Calculated properties

Within PBEsol+D3(BJ), a (110)-oriented wurtzite-derived Mg2SbN3 surface (15.4-Å-thick slab) is found to have an ionization potential of 5.31 eV.
a (001)-oriented Mg5Rh6Cu surface in Immm (19.4-Å-thick slab) was studied in r²SCAN, where its mean distance to the nearest neighbour equals 2.605 Å, its distance between the film's outermost nuclei equals 17.76 Å and its shortest distance between two atoms equals 2.518 Å.
A neutral vacancy on the Ti sublattice (V_Ti) (15-fold site) in Ti10ZnSb5 in C2 (32-atom simulation cell, with respect to the elemental phases) was studied in LDA (remark: doubtful: it includes the strain energy of another functional's geometry), where its formation energy equals 1.92 eV.
a (11-20)-oriented Cd2Hg2SSe3 surface in P3m1 (6.4-Å-thick slab) was studied in HSE06, where its computed band gap equals 2.32 eV.
Within r²SCAN, a (11-20)-oriented CoRhF6 surface in R-3 (9.9-Å-thick slab) is found to have an electron affinity of 7.59 eV.
Within PET-OMat-S (machine-learned potential), Fe6Co2Pt in Immm is found to have a bulk modulus of 177 GPa.
Within LDA, a thin (11-20)-oriented layer of WTi2VC4 (about 8 Å thick, with tantalum in place of the outermost titanium) is found to have a work function of 4.40 eV.
Within sX-LDA, the (11-20) surface of Ca3SeC3 in P-6m2 (6.1 Å film) is found to have an ionization potential of 3.41 eV.
Neutral antisite Ni on the Cu sublattice (Ni_Cu) in Ni3CuAl4 in Pmmm (32-atom simulation cell, with respect to the elemental phases) was studied in BEEF-vdW (remark: doubtful: it includes the strain energy of another functional's geometry), where its formation energy equals -1.01 eV.
Within HISS, substitutional In on the Mn site (In_Mn) in manganese aluminum (MnAl) in Pm-3m (substituted fraction x = 1/16) is found to have a density of states within about 0.4 eV of the Fermi level of 0.312 states/eV per atom, a spin polarisation near the Fermi level of -36.04 % and a largest spin moment on one atom of 4.211 μB.
Substitutional As on the Se site (As_Se) in Ca4SeTe3 in Cmmm (substituted fraction x = 1/4) was studied in r²SCAN, where its computed widest gap near the Fermi level equals 1.790 eV and its computed gap between filled and empty levels equals 0.000 eV.
Within r²SCAN, a neutral Ba vacancy (next to 4 Au and 3 Cu) in Ba2AuCu in Pmc21 (32-atom cell) is found to have a mean outward shift of the defect site's first shell of neighbours of 0.069 Å and a largest shift of a host atom of 0.231 Å.